Computed values

Q: What does DFT-PBEsol give for the (001) facet of geversite (platinum diantimonide) (12.9 Å film)?
A: The surface energy is 0.92 J/m².

Q: What does MACE-MPA-0 (machine-learned potential) give for the L12 Ru3Nb (111) surface (Pm-3m, No. 221) (4.5 Å film)?
A: The surface energy is 2.05 J/m².

Q: What does vdW-DF give for the ZnNa6Ge2 (010) surface (C2/m, No. 12) (5.2 Å film) (remark: doubtful: it includes the strain energy of another functional's geometry)?
A: The surface energy is 0.42 J/m².

Task: estimate the DFT-PBEsol result for the (001) surface of rock-salt ScN (Fm-3m) (6.8 Å film).
Answer: surface energy 1.47 J/m²

Q: What does MACE-MPA-0 (machine-learned potential) give for the ordered Sn0.5Ge0.5O2 (010) surface (Cmmm, No. 65) (9.8 Å film)?
A: The surface energy is 1.09 J/m².

Q: What does DFT (r2SCAN) give for the Si4C3Ge (010) surface (Cm, No. 8) (6.4 Å film) (remark: doubtful: it includes the strain energy of another functional's geometry)?
A: The surface energy is 1.10 J/m².

Q: What does DFT (r2SCAN) give for the rutile titania (001) surface (P42/mnm, No. 136) (8.8 Å film)?
A: The surface energy is 1.34 J/m².
As measured, TiO2 (rutile, P42/mnm) has a mean surface energy of 2.2 J/m² (anhydrous surface).

Q: What does MEAM (force field) give for the (111) surface of Co (Fm-3m) (4.0 Å film)?
A: The surface energy is 2.06 J/m².
Experiment gives Co (Fm-3m) a mean surface energy of 2.282 J/m² (high temperature, near melting point).

Q: What does DFT-PBE give for the orthorhombic nickel germanide (001) surface (Pnma, No. 62) (5.7 Å film) (remark: doubtful: it includes the strain energy of another functional's geometry)?
A: The surface energy is 1.38 J/m².

Q: What does DFT-PBEsol give for the ZnCu (10-10) surface (R-3m, No. 166) (6.0 Å film)?
A: The surface energy is 1.33 J/m².

Task: estimate the DFT-PBE result for the ordered In0.5Ga0.5S (100) surface (Pmn21, No. 31) (9.4 Å film) (remark: doubtful: it includes the strain energy of another functional's geometry).
Answer: surface energy 0.48 J/m²

Task: estimate the DFT-PBE result for the (100) surface of CaN2 (I4/mmm) (9.0 Å film).
Answer: surface energy 0.54 J/m²

Q: What does RPBE give for the (010) surface of Ni2PAs (C2/m) (7.0 Å film) (remark: doubtful: it includes the strain energy of another functional's geometry)?
A: The surface energy is 0.80 J/m².

Q: What does RPBE give for the α-titanium (0001) surface (P63/mmc, No. 194) (4.6 Å film) (remark: doubtful: it includes the strain energy of another functional's geometry)?
A: The surface energy is 1.76 J/m².
In experiments on Ti (P63/mmc), the mean surface energy is 1.7 J/m².

Task: estimate the DFT (r2SCAN) result for the AgSrAs (11-20) surface (P63/mmc, No. 194) (4.4 Å film).
Answer: surface energy 0.83 J/m²

Task: estimate the vdW-DF2 result for the ferroelectric LN (11-20) surface (7.8 Å film) (remark: doubtful: it includes the strain energy of another functional's geometry).
Answer: surface energy 1.20 J/m²